Calculated properties

Ba2La3N6Np in C2/m, monoclinic | r²SCAN | Bader volume averaged over Ba sites 24.7 Å3 | Bader volume averaged over La sites 22.0 Å3 | Bader volume averaged over Np sites 16.0 Å3 | Bader volume averaged over N sites 16.2 Å3
Mn2NiO6 in C2/m, monoclinic | r²SCAN+U+rVV10 | Bader volume averaged over Ni sites 6.8 Å3 | Bader volume averaged over Mn sites 6.8 Å3 | Bader volume averaged over O sites 11.9 Å3
Fe2Ni9Rh in P4/mmm, tetragonal | r²SCAN | Bader volume averaged over Fe sites 10.2 Å3 | Bader volume averaged over Ni sites 10.9 Å3 | Bader volume averaged over Rh sites 14.4 Å3
C14H14N8NiO2 in P21/c, monoclinic | r²SCAN+rVV10 | Bader volume averaged over Ni sites 8.9 Å3 | Bader volume averaged over C sites 9.7 Å3 | Bader volume averaged over O sites 18.3 Å3 | Bader volume averaged over N sites 12.6 Å3 | Bader volume averaged over H sites 5.9 Å3
Au3Mg2Zn4 in C2/m, monoclinic | r²SCAN | Bader volume averaged over Mg sites 5.6 Å3 | Bader volume averaged over Au sites 23.9 Å3 | Bader volume averaged over Zn sites 15.0 Å3
SrSiN2 in I-42d | r²SCAN | Bader volume averaged over Sr sites 16.3 Å3 | Bader volume averaged over Si sites 3.4 Å3 | Bader volume averaged over N sites 16.4 Å3
La5PdGe2 in Pbam | r²SCAN | Bader volume averaged over La sites 26.3 Å3 | Bader volume averaged over Pd sites 34.0 Å3 | Bader volume averaged over Ge sites 36.1 Å3
HfRh5Sc2Si2 in P4/mbm, tetragonal | r²SCAN | Bader volume averaged over Sc sites 10.5 Å3 | Bader volume averaged over Hf sites 13.3 Å3 | Bader volume averaged over Rh sites 20.0 Å3 | Bader volume averaged over Si sites 11.0 Å3
Sr3CaY3Se8 in R-3m | r²SCAN+rVV10 | Bader volume averaged over Sr sites 19.2 Å3 | Bader volume averaged over Ca sites 13.4 Å3 | Bader volume averaged over Y sites 15.6 Å3 | Bader volume averaged over Se sites 37.8 Å3
LiCa2Pt4Si3 in P-4m2 | r²SCAN | Bader volume averaged over Li sites 3.0 Å3 | Bader volume averaged over Ca sites 13.0 Å3 | Bader volume averaged over Pt sites 26.3 Å3 | Bader volume averaged over Si sites 13.1 Å3
LiZrPt in Cmcm | r²SCAN | Bader volume averaged over Li sites 3.3 Å3 | Bader volume averaged over Zr sites 15.6 Å3 | Bader volume averaged over Pt sites 33.0 Å3
RaPa2S6 in P-31m | r²SCAN+rVV10 | Bader volume averaged over Ra sites 33.2 Å3 | Bader volume averaged over Pa sites 18.8 Å3 | Bader volume averaged over S sites 34.4 Å3
Co3MnTa2 in R-3m, rhombohedral | r²SCAN | Bader volume averaged over Ta sites 14.4 Å3 | Bader volume averaged over Mn sites 11.1 Å3 | Bader volume averaged over Co sites 12.4 Å3
O6Pd3Y in Cmmm, orthorhombic | r²SCAN | Bader volume averaged over Y sites 12.0 Å3 | Bader volume averaged over Pd sites 13.9 Å3 | Bader volume averaged over O sites 11.1 Å3
GaZr2 in P-62m, hexagonal | r²SCAN | Bader volume averaged over Zr sites 18.6 Å3 | Bader volume averaged over Ga sites 24.9 Å3
K3MnO4 in P213, cubic | r²SCAN+U | Bader volume averaged over K sites 19.6 Å3 | Bader volume averaged over Mn sites 7.9 Å3 | Bader volume averaged over O sites 17.9 Å3
YCoRuGa2 in I-4m2 | r²SCAN | Bader volume averaged over Y sites 15.6 Å3 | Bader volume averaged over Co sites 15.5 Å3 | Bader volume averaged over Ru sites 20.7 Å3 | Bader volume averaged over Ga sites 16.6 Å3
Mg4Pd2Sn5 in P2/m | r²SCAN | Bader volume averaged over Mg sites 6.5 Å3 | Bader volume averaged over Pd sites 27.2 Å3 | Bader volume averaged over Sn sites 31.2 Å3
Rb3SmEr2S6 in C2/m | r²SCAN+rVV10 | Bader volume averaged over Rb sites 27.0 Å3 | Bader volume averaged over Sm sites 17.8 Å3 | Bader volume averaged over Er sites 15.0 Å3 | Bader volume averaged over S sites 32.4 Å3
AgIrPt in P4/nmm, tetragonal | r²SCAN | Bader volume averaged over Ir sites 14.2 Å3 | Bader volume averaged over Pt sites 16.5 Å3 | Bader volume averaged over Ag sites 15.6 Å3
BIr3Sc in Pm-3m, cubic | r²SCAN | Bader volume averaged over Sc sites 9.7 Å3 | Bader volume averaged over Ir sites 18.3 Å3 | Bader volume averaged over B sites 5.3 Å3
La3FeAg in C2/m | r²SCAN | Bader volume averaged over La sites 30.6 Å3 | Bader volume averaged over Fe sites 22.9 Å3 | Bader volume averaged over Ag sites 32.5 Å3
Sr3Fe2SnO9 in P-3m1 | r²SCAN+U | Bader volume averaged over Sr sites 15.6 Å3 | Bader volume averaged over Fe sites 6.7 Å3 | Bader volume averaged over Sn sites 9.1 Å3 | Bader volume averaged over O sites 12.4 Å3
CaTaSbO6 in P-31c | r²SCAN | Bader volume averaged over Ca sites 12.6 Å3 | Bader volume averaged over Ta sites 9.1 Å3 | Bader volume averaged over Sb sites 8.9 Å3 | Bader volume averaged over O sites 15.0 Å3